Calculated properties

gaseous NbF4(NEtMe), name: (ethylmethylamido)tetrafluoroniobium by ωB97M-V//ωB97X-D3(BJ) → Nb 4d component of the MO hosting the attached electron after geometry relaxation of the anion 75 %, F 2p component of the MO hosting the attached electron after geometry relaxation of the anion 15 %, proportion of the added electron's orbital lying outside the occupied shells of the free atoms at the optimized anion geometry 7 %, √⟨r²⟩ of the excess-electron orbital at the anion's equilibrium structure 1.4 Å
gaseous NbF5(OMe2), name: (dimethyl ether)pentafluoroniobium by ωB97M-V//ωB97X-D3(BJ) → Nb 4d component of the MO hosting the attached electron after geometry relaxation of the anion 71 %, F 2p component of the MO hosting the attached electron after geometry relaxation of the anion 20 %, proportion of the added electron's orbital lying outside the occupied shells of the free atoms at the optimized anion geometry 9 %, √⟨r²⟩ of the excess-electron orbital at the anion's equilibrium structure 1.3 Å